{"compound": "RbNa4I5", "space_group": "C2/m", "system": "(110) surface, 8.8 Å film", "method": "DFT (PBEsol)", "surface energy [J/m2]": 0.22}
{"compound": "Fr2WBr6", "space_group": "Fm-3m", "system": "(111) surface, 6.2 Å film", "method": "PET-MAD-S 1.6 (machine-learned potential)", "surface energy [J/m2]": 0.13}